Calculated properties

We ran DFT-HSE06 on the (001) surface of Co2Cu2Al (I4/mmm, No. 139) (14.2 Å film) (remark: doubtful) and found that its electron work function is 4.3 eV.
We ran DFT-PBEsol on the (11-20) surface of WCr3Al2C2 (P3m1) (4.3 Å film) and found that its electron work function is 4.1 eV.